Computed values

HSE06 hybrid DFT predicts that the (10-11) facet of hexalithium uranate (Li6UO6) [R-3m, No. 166] (t_film = 15.5 Å) has an average nearest-neighbor distance of 1.933 Å, a geometric slab thickness excluding atomic radii of 13.69 Å and a separation of the closest pair of atoms of 1.876 Å. r2SCAN meta-GGA gives the (110) surface of RuOsTe4 [P2/m] (12.8 Å film) an average nearest-neighbor distance of 2.583 Å, a geometric slab thickness excluding atomic radii of 10.96 Å and a separation of the closest pair of atoms of 2.502 Å. r2SCAN meta-GGA predicts that the WSb2S (110) surface [C2/m, No. 12] (t_film = 6.3 Å) has an average nearest-neighbor distance of 2.530 Å, a geometric slab thickness excluding atomic radii of 5.629 Å and a separation of the closest pair of atoms of 2.228 Å. HSE06 hybrid DFT predicts that the Mg2Cd3Se2Te3 (010) surface [Imm2, No. 44] (t_film = 8.9 Å) has an average nearest-neighbor distance of 2.663 Å, a geometric slab thickness excluding atomic radii of 7.860 Å and a separation of the closest pair of atoms of 2.534 Å. r2SCAN meta-GGA gives the Ga3NAsSb (010) surface [Cm, No. 8] (t_film = 5.7 Å) an average nearest-neighbor distance of 2.131 Å, a geometric slab thickness excluding atomic radii of 4.769 Å and a separation of the closest pair of atoms of 1.860 Å. r2SCAN meta-GGA predicts that the Zr2Sb (100) surface [I4/mmm, No. 139] (t_film = 4.1 Å) has an average nearest-neighbor distance of 2.938 Å, a geometric slab thickness excluding atomic radii of 2.858 Å and a separation of the closest pair of atoms of 2.904 Å. HSE06 hybrid DFT gives the CaMnOS (100) surface [Cmc21, No. 36] (t_film = 3.7 Å) (remark: not the ground state; doubtful: the cells may differ in a second way, such as a distortion that only some of them made, so their differences needn't come from the stated change) an average nearest-neighbor distance of 2.107 Å, a geometric slab thickness excluding atomic radii of 3.981 Å and a separation of the closest pair of atoms of 1.928 Å. DFT (PBEsol) predicts that a (101)-oriented film of Sc3CuAl2 (film thickness ~12 Å, {310}-oriented with respect to the parent cubic axes, In in place of the outermost Al) has an average nearest-neighbor distance of 2.785 Å, a vertical distance between the top and bottom atoms of 11.37 Å and a distance from a substituted site to the nearest host atom in the film of 2.960 Å.